Computed values

When the (2 1 0) surface of scandium mercury nitride Sc3HgN (#221) is calculated with r2SCAN+rVV10, the work function φ is 3.1 eV.
When the (100) surface of Sr3Sn4Sb (I4/mcm) is calculated with r2SCAN+rVV10, the specific surface energy is 0.7 J/m².
When intermetallic Zr2RhCu (#11) is calculated with r2SCAN+rVV10, the magnetic moment is 0.0 Bohr magnetons per atom.
We ran r2SCAN+rVV10 on the (0 0 1) surface of tungsten selenide W5Se2 (#139) and found that its specific surface energy is 0.3 J/m².
When the (100) surface of La2Pt4AlSi3 (P-4m2) is calculated with r2SCAN meta-GGA (remark: on the LaPt2AlSi side of (100), S next to Al and La, H to Pt and Si), the r2SCAN dissociative adsorption energy of H2S (adjacent fragments) is -2.59 eV.
We ran r2SCAN meta-GGA on intermetallic MnIr3Al4 (#47) and found that its magnetic moment is 0.4 Bohr magnetons per atom.
When the (1 2 -1) surface of As4Se4 (tetraarsenic tetraselenide) (#14) is calculated with r2SCAN+rVV10, the specific surface energy is 0.2 J/m².
When CsTaB2O6 (#31) is calculated with HSE06 hybrid DFT, the theoretical minimum direct energy gap is 5.27 eV.
When Mg4CdSe5 (Cmc21) is calculated with r2SCAN meta-GGA, the formation energy per atom is -1.3 eV per atom.
We ran r2SCAN meta-GGA on intermetallic Ba3Ag4Sn4 (#71) and found that its mass density is 6.89 g/cm³, its formation energy with respect to competing phases is 84 meV/atom, its E_coh per atom is 3.22 eV per atom and its density of states at the Fermi energy is 0.74 per eV per atom.
When intermetallic Li6Cu7 (#166) is calculated with r2SCAN meta-GGA, the theoretical band gap is 0.0 eV.
When the hafnium copper nitride Hf3Cu3N (#227) is calculated with r2SCAN meta-GGA, the magnetic moment is 0.0 Bohr magnetons per atom.